Simulation summary

At the optB88-vdW//r2SCAN+rVV10 level, the reaction O-H* + HfCp2Me2 → O-Hf(C5H5)2Me* + CH4 (HfCp2Me2 = bis(cyclopentadienyl)dimethylhafnium) on amorphous SiO2 with 4.1 OH per nm² (1.45 nm² cell) (remark: not checked against measurements; one patch of a glass that a learned potential made; the slab has a lower form) shows an E(adsorbed products) − E(separated reactants) of -2.96 eV, a ΔE_rxn (separated reactants → separated products) of -2.74 eV and a gaseous product desorption energy of 0.22 eV.
At the rev-vdW-DF2//r2SCAN+rVV10 level, the reaction O-H* + MoO2Cl2 → O-MoO2Cl* + HCl at a full inhibitor layer of trichloro(propyl)silane (bound by Si(nPr)Cl3 + H* → SiC3H7Cl2* + HCl; 2.7 per nm²) on amorphous Al2O3 with 7.2 OH per 100 Å² of surface (slab cell with a surface area of 1.11 nm²) (remark: not checked against measurements; one patch of a glass that a learned potential made; the separated products may be too high; the slab has a lower form) shows a ΔE_rxn (separated reactants → separated products) of 0.43 eV.
According to r2SCAN+rVV10//rev-vdW-DF2, the reaction SiClF* → SiF* + Cl* on Si-terminated CoSi2(111) (remark: not checked against measurements) has a surface reaction energy ΔE, each adsorbate in its own cell of -0.16 eV.
At the rev-vdW-DF2 level, CH3NH* dissociation to CH3N* + H* on Ni-terminated δ-Ni2Si(100) (cell axes ordered b < a < c) (remark: not checked against measurements) shows a surface reaction energy ΔE, each adsorbate in its own cell of 0.50 eV.
At the HSE06-D3(BJ)//r2SCAN+rVV10 level, the reaction [C5H5N]H* + HfCl4 → [C5H5N]HfCl3* + HCl at a full inhibitor layer of pyridine (bound by pyridine + H* → C5H6N*; 1.4 per nm²) on amorphous TiO2 with 4.1 OH per 100 Å² of surface (slab cell with a surface area of 1.46 nm²) (remark: not checked against measurements; one patch of a glass that a learned potential made; the reference layer relaxed to a lower form) shows a ΔE_rxn (separated reactants → separated products) of -1.26 eV.
According to r2SCAN+rVV10, the reaction RuCpEt(CO)2 → Ru(C5H5)Et(CO)* + CO* (RuCpEt(CO)2 = dicarbonyl(cyclopentadienyl)(ethyl)ruthenium) at a full inhibitor layer of bis(dimethylamino)dimethylsilane (bound by SiMe2(NMe2)2 → SiC6H17N2* + ½ H2; 1.9 per nm²) on pristine Ru(0001) (slab cell with a surface area of 1.57 nm²) (remark: not checked against measurements; the inhibitors move aside, over an unknown barrier) has an E(adsorbed products) − E(separated reactants) of -0.79 eV.
At the optB88-vdW//rev-vdW-DF2 level, the reaction HF* → F* + H* on Si-terminated tetragonal MoSi2(112) precovered with 14.5 F per nm² (lateral cell area: 1.24 nm²) (remark: not checked against measurements; the surface itself rearranges; an adsorbed state may be short-lived; the layer has a lower arrangement that the search missed; may include a further rebuilding of the surface) shows a surface reaction energy ΔE, each adsorbate in its own cell of -1.05 eV.
According to ωB97M-V//r2SCAN+rVV10, the reaction O-H* + HfCp(NMe2)3 → O-Hf(C5H5)(NMe2)2* + HNMe2 (HfCp(NMe2)3 = (cyclopentadienyl)tris(dimethylamido)hafnium) at a full inhibitor layer of pyrrole (bound by pyrrole + OH* → C4H4N* + H2O; 3.3 per nm²), less one molecule per cell, on amorphous HfO2 with 6.7 OH per 100 Å² of surface (slab cell with a surface area of 1.19 nm²) (remark: not checked against measurements; a spectator ligand has slipped on or left its metal; one patch of a glass that a learned potential made) has an E(adsorbed products) − E(separated reactants) of -0.51 eV.
According to r2SCAN+rVV10//rev-vdW-DF2, the reaction Ti(CH3)2Cp2* → Ti(CH3)Cp2* + CH3* on Si-terminated C49-TiSi2(021) (axes a < c < b) (remark: this method puts whole depositions too far uphill) has a surface reaction energy ΔE, each adsorbate in its own cell of -0.84 eV.
At the rev-vdW-DF2//r2SCAN+rVV10 level, the reaction Cl* + H* → HCl(g) (recombinative desorption) at neighbouring atoms of two dimers in one row (Si-Cl and Si-H) on otherwise uncovered Si(001)-2×1 surface, one Ge atom buried just below the reacting site (lateral cell area of 2.36 nm²) (remark: not checked against measurements) shows a ΔE_rxn (separated products) of 2.35 eV.
According to RPBE//rev-vdW-DF2, N(CH3)2* + SiH2* formation from SiH2N(CH3)2* on the (210) plane of HfSi with a terminating Si layer (unit cell edges b < c < a) (remark: not checked against measurements) has a surface reaction energy ΔE, each adsorbate in its own cell of 0.21 eV.
At the RPBE//rev-vdW-DF2 level, dissociation of adsorbed SiHI2 into SiHI* and I* on Si-terminated t-WSi2(112) (tetragonal) (remark: not checked against measurements) shows a surface reaction energy ΔE, each adsorbate in its own cell of -0.49 eV.
At the optB88-vdW//rev-vdW-DF2 level, Al(CH3)F2* → AlF2* + CH3* on Mo(321) (remark: this method puts whole depositions too far uphill) shows a surface reaction energy ΔE, each adsorbate in its own cell of -0.44 eV.
At the rev-vdW-DF2 level, the reaction TaBr2* + H* → TaBr* + HBr* on Si-terminated TaSi2(10-12) (remark: this method puts whole depositions too far uphill) shows a surface reaction energy ΔE, each adsorbate in its own cell of 1.46 eV.
According to r2SCAN+rVV10//rev-vdW-DF2, the reaction Ir(acac)(CO)2* → Ir(acac)(CO)* + CO* on Ir(211) (acac: acetylacetonate) (remark: this method puts whole depositions too far uphill) has a surface reaction energy ΔE, each adsorbate in its own cell of -0.63 eV.
According to r2SCAN+rVV10//rev-vdW-DF2, CH3CH2CHC_ad → CH3CHCHC_ad + H_ad on Al-terminated γ-TiAl (110) (remark: not checked against measurements; the slab's lower magnetic state isn't used) has a surface reaction energy ΔE, each adsorbate in its own cell of -0.17 eV.
According to r2SCAN+rVV10, the reaction Si-O + HF → Si-F + H-O of one molecule with one Si-O bond in amorphous silicon oxyfluoride (SiOF) whose F atomic fraction is 7% (represented by Si36F8O68) (at a typical Si–O–Si linkage of 142°, breaking bond 1.62 Å, target Si bonded to 4 O, leaving O to 2 Si) (remark: this method missed its lab check on reaction energies; the glass is a bond-switching model) has an energy of reaction from the separated gas molecule and glass, negative when energetically favored of 0.02 eV.
According to rev-vdW-DF2, the dissociation of adsorbed Hacac into adsorbed acac and H on Rh(111) (Hacac: acetylacetone (enol), acac: acetylacetonate) (remark: not checked against measurements) has a surface reaction energy ΔE, each adsorbate in its own cell of -0.11 eV.
According to r2SCAN+rVV10//rev-vdW-DF2, the reaction MoH2(Cp)* → MoH2* + (Cp)* on Si-terminated Mo3Si(110) (remark: this method puts whole depositions too far uphill) has a surface reaction energy ΔE, each adsorbate in its own cell of 1.83 eV.
According to rev-vdW-DF2, the reaction SiN(CH3)2* → N(CH3)2* + Si* on Si-terminated TiSi(210) (axes b < c < a) (remark: not checked against measurements) has a surface reaction energy ΔE, each adsorbate in its own cell of 0.34 eV.
At the RPBE//rev-vdW-DF2 level, NH3* + I* → NH2* + HI* on the N-terminated ε-TaN(10-11) surface (remark: not checked against measurements) shows a surface reaction energy ΔE, each adsorbate in its own cell of 1.41 eV.
According to optB88-vdW//r2SCAN+rVV10, the reaction Zr(NMe2)4 → Zr(NMe2)3* + NMe2* (with further changes of bonds; Zr(NMe2)4 = tetrakis(dimethylamido)zirconium) on model native oxide of Cu: Cu2O(100), bridging OH coverage 5.6 per nm² (slab cell with a surface area of 1.43 nm²) (remark: not checked against measurements; other bonds change too) has an annealed-surface reaction energy, separated reactants to adsorbed products of -1.94 eV.
According to optB88-vdW//rev-vdW-DF2, CCCC(a) → CCC(a) + C(a), Al3Ta(110), Al termination (remark: not checked against measurements) has a surface reaction energy ΔE, each adsorbate in its own cell of -0.59 eV.
According to ωB97M-V//r2SCAN+rVV10 with a CCSD(T) cluster correction, the reaction SiHSiH3(g) + H* → SiH2(SiH3)* (insertion in a surface bond) at a surface Si atom on H-covered Si(001)-2×1 (2.36 nm² cell) (remark: not checked against measurements; a structure isn't fully relaxed) has a ΔE_rxn from the separated reactants to the product of -2.87 eV.
At the optB88-vdW//r2SCAN+rVV10 level, the reaction Hf(NMe2)4 → Hf(NMe2)3* + NMe2* (Hf(NMe2)4 = tetrakis(dimethylamido)hafnium) at a full inhibitor layer of HCOOH (bound by HCOOH → CHO2* + ½ H2; 6.7 per nm²) on bare Cu(111) (1.48 nm² cell) (remark: not checked against measurements; the inhibitors move aside, over an unknown barrier) shows an E(adsorbed products) − E(separated reactants) of -1.36 eV.
At the RPBE//rev-vdW-DF2 level, the dissociation of adsorbed Al(CH3CH(CH2)CH3)2Br into adsorbed Al(CH3CH(CH2)CH3)Br and CH3CH(CH2)CH3 on Al/Sc-terminated Al3Sc(111) (remark: this method puts whole depositions too far uphill) shows a surface reaction energy ΔE, each adsorbate in its own cell of -0.05 eV.
At the optB88-vdW//rev-vdW-DF2 level, the reaction NbCp(CO)2* → Nb(CO)2* + (Cp)* on Si-terminated NbSi2(10-12) (remark: this method puts whole depositions too far uphill) shows a surface reaction energy ΔE, each adsorbate in its own cell of 1.10 eV.
According to r2SCAN+rVV10//rev-vdW-DF2, isomerization of cyclic C(C)CCHCHCH(ads) to CCHCHCHCC(ads) over Al/Ni-terminated NiAl (110) (remark: not checked against measurements) has a surface reaction energy ΔE, each adsorbate in its own cell of 0.05 eV.
According to ωB97M-V//r2SCAN+rVV10, the reaction Mo(CO)6 → Mo(CO)5* + CO at a full inhibitor layer of butyltrihydroxysilane (bound by Si(nBu)(OH)3 + NH2* → SiC4H11O3* + NH3; 3.4 per nm²), less one molecule per cell, on amorphous Si3N4 with surface densities of 4.3 NH2 and 4.3 NH per nm² (slab cell with a surface area of 1.16 nm²) (remark: not checked against measurements; its edge-sharing tetrahedra may be unusually reactive; one patch of a glass that a learned potential made; the reference layer relaxed to a lower form; the slab has a lower form) has an E(adsorbed products) − E(separated reactants) of 0.54 eV and a ΔE_rxn (separated reactants → separated products) of 0.44 eV.
At the rev-vdW-DF2 level, the reaction Co(CH3NC(CH3)NCH2)* → Co* + CH3NC(CH3)NCH2* on Co/Si-terminated CoSi(100) precovered with 6.8 SiCl per nm² (lateral cell area: 1.17 nm²) (remark: this method puts whole depositions too far uphill; the layer rearranges into a higher form than its reference, and a lower one may exist; an adsorbed state may be short-lived; the layer has a lower arrangement that the search missed) shows a surface reaction energy ΔE, each adsorbate in its own cell of -0.49 eV.
At the optB88-vdW//rev-vdW-DF2 level, the dissociation of adsorbed SiHN(CH3)2 into adsorbed SiN(CH3)2 and adsorbed H on the Ru/Si-terminated (110) surface of CsCl-type RuSi (remark: not checked against measurements) shows a surface reaction energy ΔE, each adsorbate in its own cell of 0.17 eV.
At the optB88-vdW//r2SCAN+rVV10 level, the reaction O-H* + MoF6 → O-MoF5* + HF on disordered RuO2 layer on Ru(0001), with 3.8 OH per nm² (a model of ruthenium's native oxide) (1.57 nm² cell) (remark: not checked against measurements; a structure isn't fully relaxed; its electronic state is in doubt; one patch of a glass that a learned potential made; the reference surface relaxed to a lower form) shows an E(adsorbed products) − E(separated reactants) of -1.33 eV and a ΔE_rxn (separated reactants → separated products) of -0.67 eV.